Calculated properties

scheelite-type VYO4(101), terminated by Y over O, from the bulk band edges; r²SCAN; electron affinity 2.95 eV
ordered Hg0.75Cd0.25S (I-42m, No. 121), S_Hg center, site 2a at 0 0 0; r2SCAN+rVV10 with HSE06 band edges (remark: further charges may be stable); double donor level (2+/+) above Ev 0.23 eV; double donor level (2+/+) below Ec 0.58 eV; donor level (+/0) above Ev 0.62 eV; donor level (+/0) below Ec 0.20 eV
NbS8P2(001) (Cmce, No. 64), terminated by S over 2 S, from the bulk band edges; r2SCAN+rVV10; electron affinity 4.06 eV
VPbO3Cl(001) (Pnma, No. 62), terminated by O over PbO2; r2SCAN+rVV10; surface energy 0.40 J/m2
Sr3Al2Si2 (Immm), neutral Sr vacancy, site 4j at 0.5 0 0.18, Sr-rich; r²SCAN; formation energy without structural relaxation 2.54 eV
MoLuO4Br(010) (P-1, No. 2), terminated by OBr over LuO; r²SCAN; surface energy 0.39 J/m2
ordered Mg0.25Zn0.75S (P-43m, No. 215), S_i center; r2SCAN with HSE06 band edges; zero-phonon line energy E_ZPL for capture of an electron by the defect with charge +1 2.99 eV; lattice reorganization energy λ (e⁻ capture, initial q = +1) 0.42 eV; mean phonon energy of the q → q − 1 electron-capture transition with q = +1 38 meV; HR factor S, lower limit (e⁻ capture, charge state +1) 11.1; classical ΔEb for nonradiative electron capture at charge +1 3.89 eV; luminescence band maximum for radiative capture of an electron by the defect with charge +1 2.57 eV
GaN, O_N-Cd_Ga; HSE06 (remark: shallow levels aren't counted); sole stable charge state q 0 e